DFT results

Q: What does DFT-PBEsol give for Ta diffusion in bulk Cu (remark: the same calculation in r2SCAN missed its lab check)?
A: The vacancy-mediated migration barrier of substitutional Ta on Cu sites, as an Ta–vacancy pair is 0.75 eV.